DFT results

Formula & System & Method & Remark & ΔH(298 K) relative to separated reactants [kJ/mol] \\
\hline
product complex of the gas-phase ligand exchange MoO2I2 + Al(N(CH3)2)3 → MoO2(N(CH3)2)I + Al(N(CH3)2)2I & singlet spin state & PW6B95-D3(BJ)//ωB97X-D3(BJ) & not checked against measurements & -218.7 \\